First-principles data

Compound  Symmetry  Method  ΔE_f [eV per atom]
AlB6N4P3  R3m  HSE06 hybrid DFT  -0.47